DFT results

DFT-PBE gives MgCu7O8 (space group Pm) a volume of 12 Å³ per atom.